First-principles data

1. low-density a-InGaZnO4 (ρ = 5.24 g/cm³), O atom (bonded to 2 In and 1 Ga; 3.87 Å from the defect) at an O vacancy (charge +2; the missing O was bonded to 2 In and 2 Zn; nearest metals In at 2.4 Å, Zn at 2.4 Å, Zn at 2.5 Å, In at 2.7 Å and Ga at 3.4 Å): r2SCAN (remark: not checked against measurements; a learned potential made the glass; without the cell's charged background, about 0.2 eV higher per unit of positive charge; with the core hole its sign may differ) initial-state O 1s core-level shift (CLS) from the mean O binding energy in the defect-free film 0.55 eV, O 1s binding energy shift in the initial-state approximation, relative to the same atom without the defect 0.09 eV
2. amorphous In-Ga-Zn oxide (In:Ga:Zn = 4:1:1), O atom (bonded to 4 In; 3.34 Å from the defect) at interstitial H (charge +1; as a hydroxyl; nearest metals Zn at 2.5 Å, In at 2.6 Å, Ga at 2.6 Å, In at 2.7 Å and In at 3.0 Å): r2SCAN (remark: not checked against measurements; a learned potential made the glass; without the cell's charged background, about 0.2 eV higher per unit of positive charge; with the core hole its sign may differ) initial-state O 1s core-level shift (CLS) from the mean O binding energy in the defect-free film -0.32 eV, O 1s binding energy shift in the initial-state approximation, relative to the same atom without the defect -0.01 eV
3. amorphous indium gallium zinc oxide with an atomic ratio of In:Ga:Zn = 1:1:2, O atom (neighbours Zn at 1.98 Å (which has 4 O), In at 2.12 Å (4 O), In at 2.12 Å (6 O), In at 2.35 Å (5 O); 3.92 Å from the defect) at interstitial H (charge -1; as H on metal; nearest metals In at 1.8 Å, In at 1.9 Å, Zn at 2.2 Å, Zn at 2.9 Å and Zn at 3.2 Å): r2SCAN (remark: not checked against measurements; a learned potential made the glass; usually not the lowest form at this charge; includes a lasting rearrangement of the glass; without the cell's charged background, about 0.2 eV higher per unit of positive charge; with the core hole its sign may differ) initial-state O 1s core-level shift (CLS) from the mean O binding energy in the defect-free film 0.10 eV, O 1s binding energy shift in the initial-state approximation, relative to the same atom without the defect 0.25 eV
4. amorphous indium gallium zinc oxide with an atomic ratio of In:Ga:Zn = 3:1:2, O atom (bonded to 2 In and 1 Ga; 2.89 Å from the defect) at an O vacancy (charge +2; the missing O was bonded to 3 In and 1 Ga; nearest metals Ga at 2.2 Å, In at 2.3 Å, In at 2.4 Å, In at 2.5 Å and Zn at 3.2 Å): r2SCAN (remark: not checked against measurements; a learned potential made the glass; without the cell's charged background, about 0.2 eV higher per unit of positive charge; with the core hole its sign may differ) initial-state O 1s core-level shift (CLS) from the mean O binding energy in the defect-free film 0.46 eV, O 1s binding energy shift in the initial-state approximation, relative to the same atom without the defect 0.35 eV
5. amorphous In-Zn-O with In:Zn = 1:1, O atom (bonded to 3 In and 1 Zn; 3.63 Å from the defect) at an O vacancy (charge 0; the missing O was bonded to 4 In; nearest metals In at 1.7 Å, In at 2.2 Å, In at 2.3 Å, In at 2.6 Å and Zn at 3.1 Å): r2SCAN (remark: not checked against measurements; a learned potential made the glass; includes a lasting rearrangement of the glass; with the core hole its sign may differ) initial-state O 1s core-level shift (CLS) from the mean O binding energy in the defect-free film 0.07 eV, O 1s binding energy shift in the initial-state approximation, relative to the same atom without the defect -0.06 eV
6. amorphous In-Zn-O with In:Zn = 1:3, O atom (bonded to 1 In and 3 Zn; 2.97 Å from the defect) at an O vacancy holding one H (charge -1; as H on metal; the missing O was bonded to 1 In and 3 Zn; nearest metals In at 1.4 Å, Zn at 1.8 Å, Zn at 2.1 Å, Zn at 2.7 Å and Zn at 3.3 Å): r2SCAN (remark: not checked against measurements; a learned potential made the glass; it may ionize in a larger cell; metals trap two of the electrons, and in HSE06 such forms are almost never as stable as charge +1; without the cell's charged background, about 0.2 eV higher per unit of positive charge; with the core hole its sign may differ) initial-state O 1s core-level shift (CLS) from the mean O binding energy in the defect-free film -0.14 eV, O 1s binding energy shift in the initial-state approximation, relative to the same atom without the defect -0.11 eV
7. amorphous indium gallium zinc oxide with an atomic ratio of In:Ga:Zn = 4:2:3, interstitial H (charge -1): r2SCAN (remark: not checked against measurements; a learned potential made the glass; without the cell's charged background, about 0.2 eV higher per unit of positive charge; with the core hole its sign may differ; some sites include a lasting rearrangement of the glass; most sites probably have a lower form) mean of 23 per-site averages of the initial-state O 1s XPS binding energy shift for oxygen within 4 Å of the defect, with respect to the same atoms in its absence -0.13 eV, defect-induced change in the average initial-state 1s binding energy of the same oxygen atoms within 4 Å of the defect (minimum across 23 sites) -0.26 eV, initial-state O 1s binding energy shift (averaged over O atoms within 4 Å of the defect, relative to the same atoms in the defect-free structure, maximum of 23 sites) 0.07 eV
8. amorphous In-Ga-O with In:Ga = 2:1, O atom (bonded to 3 In; 3.80 Å from the defect) at interstitial H (charge +1; as a hydroxyl; nearest metals In at 2.5 Å, In at 2.6 Å, Ga at 2.6 Å, In at 2.6 Å and In at 2.7 Å): r2SCAN (remark: not checked against measurements; a learned potential made the glass; without the cell's charged background, about 0.2 eV higher per unit of positive charge; with the core hole its sign may differ) initial-state O 1s core-level shift (CLS) from the mean O binding energy in the defect-free film -0.33 eV, O 1s binding energy shift in the initial-state approximation, relative to the same atom without the defect 0.07 eV
9. amorphous indium gallium zinc oxide with an atomic ratio of In:Ga:Zn = 2:2:1, O atom (neighbours Ga at 1.86 Å (which has 4 O), Ga at 1.88 Å (4 O), In at 2.18 Å (5 O)), defect-free, quenched sample 6: r2SCAN (remark: not checked against measurements; a learned potential made the glass) initial-state O 1s core-level shift (CLS) from the mean O binding energy in the defect-free film 0.08 eV
10. amorphous Ga-Zn-O with Ga:Zn = 1:1, O atom (bonded to 1 Ga and 2 Zn; to 2 Ga and 1 Zn without the defect; 3.40 Å from the defect) at an O vacancy (charge +2; the missing O was bonded to 1 Ga and 3 Zn; nearest metals Ga at 2.1 Å, Zn at 2.2 Å, Zn at 2.2 Å, Zn at 2.2 Å and Ga at 3.0 Å): r2SCAN (remark: not checked against measurements; a learned potential made the glass; includes a lasting rearrangement of the glass; without the cell's charged background, about 0.2 eV higher per unit of positive charge; with the core hole its sign may differ) initial-state O 1s core-level shift (CLS) from the mean O binding energy in the defect-free film -0.12 eV, O 1s binding energy shift in the initial-state approximation, relative to the same atom without the defect -0.54 eV
11. amorphous indium gallium zinc oxide with an atomic ratio of In:Ga:Zn = 1:3:2, O atom (bonded to 2 Ga and 1 Zn; 3.05 Å from the defect) at interstitial H (charge -1; as H on metal; nearest metals Zn at 1.7 Å, Zn at 1.7 Å, Ga at 2.8 Å, Ga at 3.0 Å and Ga at 3.4 Å): r2SCAN (remark: not checked against measurements; a learned potential made the glass; usually not the lowest form at this charge; without the cell's charged background, about 0.2 eV higher per unit of positive charge; with the core hole its sign may differ) initial-state O 1s core-level shift (CLS) from the mean O binding energy in the defect-free film 0.19 eV, O 1s binding energy shift in the initial-state approximation, relative to the same atom without the defect 0.02 eV
12. amorphous form of In2O3, O atom (bonded to 3 In; 3.35 Å from the defect) at an O vacancy holding one H (charge +1; as H on metal; the missing O was bonded to 4 In; nearest metals In at 2.2 Å, In at 2.2 Å, In at 2.4 Å, In at 2.6 Å and In at 3.6 Å): r2SCAN (remark: not checked against measurements; a learned potential made the glass; includes a lasting rearrangement of the glass; without the cell's charged background, about 0.2 eV higher per unit of positive charge; with the core hole its sign may differ) initial-state O 1s core-level shift (CLS) from the mean O binding energy in the defect-free film -0.84 eV, O 1s binding energy shift in the initial-state approximation, relative to the same atom without the defect 0.09 eV
13. amorphous Ga-Zn oxide (Ga:Zn = 1:5), O vacancy holding one H (charge +1): r2SCAN (remark: not checked against measurements; a learned potential made the glass; without the cell's charged background, about 0.2 eV higher per unit of positive charge; with the core hole its sign may differ; some sites include a lasting rearrangement of the glass) mean of 6 per-site averages of the initial-state O 1s XPS binding energy shift for oxygen within 4 Å of the defect, with respect to the same atoms in its absence 0.10 eV, defect-induced change in the average initial-state 1s binding energy of the same oxygen atoms within 4 Å of the defect (minimum across 6 sites) -0.10 eV, initial-state O 1s binding energy shift (averaged over O atoms within 4 Å of the defect, relative to the same atoms in the defect-free structure, maximum of 6 sites) 0.22 eV
14. amorphous form of Ga2O3, O atom (bonded to 4 Ga; to 3 Ga without the defect; 3.32 Å from the defect) at an O vacancy (charge +2; the missing O was bonded to 3 Ga; nearest metals Ga at 2.2 Å, Ga at 2.3 Å, Ga at 2.7 Å, Ga at 3.3 Å and Ga at 3.8 Å): r2SCAN (remark: not checked against measurements; a learned potential made the glass; without the cell's charged background, about 0.2 eV higher per unit of positive charge; with the core hole its sign may differ) initial-state O 1s core-level shift (CLS) from the mean O binding energy in the defect-free film 0.57 eV, O 1s binding energy shift in the initial-state approximation, relative to the same atom without the defect 0.98 eV
15. amorphous In-Ga-O with In:Ga = 3:1, O atom (bonded to 3 In and 1 Ga; 3.81 Å from the defect) at an O vacancy (charge +2; the missing O was bonded to 4 In; nearest metals In at 2.0 Å, In at 2.2 Å, In at 2.3 Å, In at 3.0 Å and Ga at 3.2 Å): r2SCAN (remark: not checked against measurements; a learned potential made the glass; without the cell's charged background, about 0.2 eV higher per unit of positive charge; with the core hole its sign may differ) initial-state O 1s core-level shift (CLS) from the mean O binding energy in the defect-free film 0.43 eV, O 1s binding energy shift in the initial-state approximation, relative to the same atom without the defect 0.31 eV
16. amorphous indium gallium zinc oxide with an atomic ratio of In:Ga:Zn = 10:1:1, O atom (bonded to 2 In and 2 Zn; 3.27 Å from the defect) at interstitial H (charge -1; as H on metal; nearest metals In at 1.7 Å, In at 2.2 Å, Zn at 2.3 Å, Zn at 3.4 Å and In at 3.5 Å): r2SCAN (remark: not checked against measurements; a learned potential made the glass; usually not the lowest form at this charge; includes a lasting rearrangement of the glass; without the cell's charged background, about 0.2 eV higher per unit of positive charge; with the core hole its sign may differ) initial-state O 1s core-level shift (CLS) from the mean O binding energy in the defect-free film 0.34 eV, O 1s binding energy shift in the initial-state approximation, relative to the same atom without the defect 0.16 eV